formula, space group, case, theory, remark, result
BaMgGaSn₂, I4̄m2, -, HSE, -, "near-Fermi-level density of states (DOS, window half-width ≈ 0.2 eV) 0.381 states/eV per atom"
BaZrS₃, R3̄c, -, MS1, doubtful, reciprocal of the direction-averaged inverse hole effective mass 0.396 m_0
BaIn2P2, R-3m, -, GGA-PBEsol, -, Hill shear modulus 32.53 GPa; E_VRH 81.03 GPa; C11 101.7 GPa; C12 23.57 GPa; C13 31.72 GPa; C33 100.3 GPa
Co₂HfGa, P4/mmm, "biaxial ε_∥ = +1.5%, (001) plane", r²SCAN, -, cell length a 4.091 Å; c 3.227 Å; theoretical density 11.26 g/cm^3; average nearest-neighbor distance 2.605 Å; minimum first-shell coordination distance d_min of Ga 2.605 Å; maximum distance from Ga to its first-shell neighbors 2.893 Å
Mg₂PH, R3̄m, -, PET-MAD-S 1.6+D3(BJ) (machine-learned potential), -, C44 13.49 GPa; Voigt-Reuss-Hill Poisson ratio ν_VRH 0.286; longitudinal acoustic velocity (polycrystalline average) 7.009 km s⁻¹; S-wave velocity of the polycrystalline material 3.837 km s⁻¹; elastic Debye temperature θ_D 468.4 K
CsNa₂Sc₃Se₆, Cm, -, HISS+SOC, -, calculated E_g 2.65 eV
GaAlN₂, P3m1, -, GGA-PBEsol, -, elastic Debye temperature θ_D 728.0 K
InAlPSb, Pmc2₁, -, LDA, -, cell volume per atom 26.3 Å^3/atom
Au₂GeO₃, Cc, -, TASK, doubtful, reciprocal of the direction-averaged inverse hole effective mass 2.381 m_0
La₂Pd₃, Immm, -, HISS, -, cell volume per atom 22.8 Å^3/atom
Rb₃ScBr₆, R3̄, -, GGA-PBEsol, -, B_0 13 GPa
Mo₅Nb₃, P4/mmm, -, vdW-DF-cx, doubtful: it includes the strain energy of another functional's geometry, E_form -0.12 eV per atom
CaLaRuNi, Amm2, -, HSE, doubtful: it includes the strain energy of another functional's geometry, E_form -0.08 eV per atom
TaVNi2Al2, P-4m2, -, GGA-PBEsol, -, C44 76.88 GPa; Voigt-Reuss-Hill Poisson ratio ν_VRH 0.284; longitudinal acoustic velocity (polycrystalline average) 6.024 km s⁻¹; S-wave velocity of the polycrystalline material 3.306 km s⁻¹; elastic Debye temperature θ_D 445.7 K
Hf₃TiBi₂P₂, P3m1, -, SevenNet-l3i5 (machine-learned potential), -, E_form -0.83 eV per atom
Sr2Cu3O5, Cmmm, -, r²SCAN, -, cell volume per atom 13.1 Å^3/atom
Cs4ZnSb2, R-3m, -, LDA, -, cell volume per atom 47.0 Å^3/atom
InAl₃BN₅, R3m, -, HSE12, -, calculated E_g 2.81 eV
Ag₂GeS₂Te, Cmc2₁, "+4.5% shear, axes [010] and [001]", SCAN, -, calculated minimum direct band gap 0.657 eV
YbNi₄Cd, F4̄3m, "-3% biaxial strain in (111), no Poisson relaxation", SevenNet-0 (machine-learned potential), -, lowest zone-center optical phonon frequency (negative if imaginary) 110.2 cm^-1
CuP₂, P2₁/c, -, GW (G0W0@PBEsol), -, calculated minimum direct band gap 1.289 eV
WPtRh, I4mm, -, HSE, -, cell volume per atom 14.7 Å^3/atom
CsRb2KH4, P4/mmm, -, rev-vdW-DF2, doubtful: the cell and its end members may not have kept one structure, mixing energy relative to Rb₃KH₄ and Cs₃KH₄ in the Pm3̄m structure 17.52 meV atom⁻¹
MoMn₃Ge₂C₂, P3m1, -, HSE, doubtful: the cell isn't fully relaxed, E_form 0.14 eV per atom